formula, symmetry, system, functional, computed highest occupied to lowest unoccupied eigenvalue gap [eV]
RaCoO6At, P312, -, r2SCAN-L, 0.686
orthorhombic In3Ga5P5As3, "Pmm2, #25", "neutral point defect V_As (next to 2 Ga and 2 In), 32-atom cell", HSE06, 0.000